ZrCl4 adsorbed on hydroxylated monoclinic HfO2(-111), with 2.3 terminal OH and 2.3 bridging OH per nm², coverage 0.76 per nm², reacted: split into ZrCl3 (on Hf and O) and Cl (on Hf), 1 Zr-Cl bond opened by r2SCAN+rVV10 (remark: not checked against measurements; other products may be lower) → reactive adsorption energy from the gas (negative if exothermic) -3.13 eV
β-Ga2O3 [C2/m], C on O's site next to N on O's site, charge +3, on the O site with 3 Ga at 1.84 to 1.94 Å, atom: C with 1 N at 1.29 Å, 1 O at 1.38 Å and 1 Ga at 2.05 Å, part of the defect by r2SCAN ΔSCF (remark: such values missed their lab check) → initial-state part of the C 1s shift (relative to interstitial C at charge +4) -3.42 eV
bare W(110), reaction nPrCOOH → C4H7O2* + H* (by C-H scission; nPrCOOH = butanoic acid), 1.13 nm² cell by rev-vdW-DF2//r2SCAN+rVV10 (remark: r2SCAN+rVV10 missed its lab check on barriers; the adsorbed molecule has a nearly broken bond) → activation barrier (from the adsorbed state) 0.60 eV
aqueous complexation reaction [Ru(H2O)6]3+ + C3H4N2 = [Ru(C3H4N2)(H2O)5]3+ + H2O, ligand, in any protonation state: pyrazole by LC-ωPBE-D3(BJ)/SMD//B3LYP-D4 with no outer waters (remark: the same calculation in ωB97M-V/SMD missed its lab check; the method's mean absolute error on like measurements is 8.8 log units) → log10 of the binding constant at 25 °C 10.7
polar orthorhombic (Pca21) HfO2 with W on 12.5% of the cation sites and compensating vacancies on 6.25% of the cation sites, stress-free, one quasi-random Hf26W4O64 cell, lowest unconstrained path found for polarization reversal in 32 formula units by HSE06 on r2SCAN+rVV10 geometries (remark: the saddle is unconfirmed) → calculated band gap (at the transition state) 4.38 eV
surface Si vacancy on Si-terminated Ta2Si(211) (CuAl2 structure), ideal bulk termination by PBEsol + transition-state theory with r2SCAN vibrations (remark: the same calculation in r2SCAN missed its lab check on pure metals' adatoms; its lowest form is Ta vacancy plus Ta on Si's site; another, rearranged cut of this plane is lower; this ideal face wouldn't be stable in equilibrium) → log10 of the defect's own diffusion coefficient in cm²/s at 300 °C (along [-111]) -23.2, log10 of the surface mass-transport diffusivity δD in cm³/s at 100 °C (along [-111], stoichiometric crystal) -59.9, log10 of the surface mass-transport diffusivity δD in cm³/s at 300 °C (along [-111], stoichiometric crystal) -42.1, log10 of the surface mass-transport diffusivity δD in cm³/s at 400 °C (along [-111], stoichiometric crystal) -37.2
Si3H8 adsorbate on Ru/Si-terminated RuSi(110) in the CsCl structure by RPBE//rev-vdW-DF2 (remark: the same calculation in rev-vdW-DF2 missed its lab check; an adsorbate has partly split) → adsorption energy (negative if bound) -2.36 eV, formation energy (against SiH4(g) and H2(g)) -2.15 eV
the gas-phase ion-pair formation e⁻ + CrO2(OH) → CrO(OH)⁺ + O⁻ + e⁻ by PBE0-D3(BJ)//ωB97X-D3(BJ) (remark: not checked against measurements; the double hybrid and the other functionals disagree) → thermochemical threshold energy at 0 K 11.79 eV